Q: What does transition-state theory on r²SCAN+rVV10 give for the reaction O-H* + GeCl4 + MeNH2 → O-GeCl3* + MeNH2·HCl (first ligand exchange) on (101) face of α-cristobalite (SiO2) bearing 4.9 single silanols (≡Si–OH) per square nanometre (simulation cell of area 1.63 nm²) (remark: this method missed its lab check on barriers; the products lie above the transition state)?
A: The common logarithm of the rate coefficient in s⁻¹ for reaction from the adsorbed state at T = 100 °C is 7.2, the common logarithm of the rate coefficient in s⁻¹ for reaction from the adsorbed state at T = 200 °C is 8.1, the common logarithm of the rate coefficient in s⁻¹ for reaction from the adsorbed state at T = 300 °C is 8.7 and the common logarithm of the rate coefficient in s⁻¹ for reaction from the adsorbed state at T = 400 °C is 9.0.